Calculated properties

Crystal  Case  Method  Remark  Mean cation Bader charge in cation plane 7 [e]  Mean cation Bader charge in cation plane 8 [e]
short-circuited TiN(111)/Hf0.5Zr0.5O2(001)/TiN(111) capacitor with a polar Pca2_1 film and Ti-terminated electrodes  8 cation planes thick, ordered alloy, rock-salt TiN strained to fit the film, abrupt single-domain model, polarization counted from cubic fluorite, polarized from bottom to top, with one added O atom in the bottom electrode, one per 79 Å², neutral cell, planes counted from the interface that the polarization points away from  r2SCAN+rVV10  not checked against measurements; an electrode reconstructed; the defect may be spread over several sites; the film became distorted at an interface  2.54  1.96